Computed values

* Nb-O bond breaking by F⁻(aq) in Nb2O5 modeled as a NbO(OH)2-ONbO(OH)2 cluster, 1 M etchant, 3 more waters treated explicitly, bond from the metal to the incoming group forms first: LC-ωPBE-D3(BJ)/SMD//B3LYP-D4 (remark: this method missed its lab check; the change with temperature is unreliable; rough, as its top isn't a saddle; the metal has fewer neighbors than in many solids, so may react far more easily than its film; the metal may hold too few waters; ωB97M-V's barriers on metals are below measured ones; forms with a further bridge, which can be much lower, were left out) log10 k (Eyring, per bond, k in s⁻¹, 80 °C, 1 M etchant) 6.8
* aqueous Ge–O cleavage of Ge(OH)3-OH by the HF/H3O⁺ pair, reactants plus 3 explicit H2O, preformed etchant complex conc. 1 M, associative mechanism: ωB97M-V/SMD//B3LYP-D4 (remark: this method missed its lab check; the change with temperature is unreliable) log10 of the Eyring rate constant per bond (s⁻¹) at 80 °C and 1 M preassociated etchant 6.3
* Ga-N bond breaking by HF(aq) plus H3O⁺(aq) in GaN modeled as a GaF2(H2O)-NHGa(OH)2(H2O) cluster, reactants plus 3 explicit H2O, preformed etchant complex conc. 1 M, incoming group attaches to the metal first: LC-ωPBE-D3(BJ)/SMD//B3LYP-D4 (remark: this method missed its lab check; the change with temperature is unreliable; the metal has fewer neighbors than in many solids, so may react far more easily than its film; the metal may hold too few waters; ωB97M-V's barriers on metals are below measured ones; forms with a further bridge, which can be much lower, were left out) log10 of the Eyring rate constant per bond (s⁻¹) at 80 °C and 1 M preassociated etchant 3.1
* In–P bond cleavage in In(OH)2(H2O)-PH2 (a cluster model of InP) by H2SO4 in aqueous solution, reactants plus 3 explicit H2O, preformed etchant complex conc. 1 M, incoming group attaches to the metal first: r²SCAN-D4/SMD//B3LYP-D4 (remark: this method missed its lab check; the change with temperature is unreliable; the metal has fewer neighbors than in many solids, so may react far more easily than its film; the metal may hold too few waters; ωB97M-V's barriers on metals are below measured ones) log10 of the Eyring rate constant per bond (s⁻¹) at 80 °C and 1 M preassociated etchant 1.5, log10 of the Eyring rate constant per bond (s⁻¹) at 160 °C and 1 M preassociated etchant 3.4
* Si-O hydrolysis of Si(OH)3-OTi(OH)3(aq) by H2O (Ti silicate cluster), model with 3 extra explicit waters, reacting associatively in pure water: PBE0-D3(BJ)/SMD//B3LYP-D4 (remark: this method missed its lab check; the change with temperature is unreliable; the metal has fewer neighbors than in many solids, so may react far more easily than its film; the metal may hold too few waters; forms with a further bridge, which can be much lower, were left out) decadic logarithm of the Eyring–Polanyi rate per bond in s⁻¹ at 80 °C in neat water 1.1, decadic logarithm of the Eyring–Polanyi rate per bond in s⁻¹ at 160 °C in neat water 1.5
* the aqueous cleavage of the Hf-N bond of Hf(OH)3-NHHf(OH)3 (a cluster model of the oxidised surface of a nitride of Hf) by F⁻, 3 further explicit waters, etchant at 1 mol/L, a path on which the metal first binds the new group: PBE0-D3(BJ)/SMD//B3LYP-D4 (remark: this method missed its lab check; the change with temperature is unreliable; the metal has fewer neighbors than in many solids, so may react far more easily than its film; the metal may hold too few waters; ωB97M-V's barriers on metals are below measured ones; forms with a further bridge, which can be much lower, were left out) log10 k (Eyring, per bond, k in s⁻¹, 80 °C, 1 M etchant) 4.4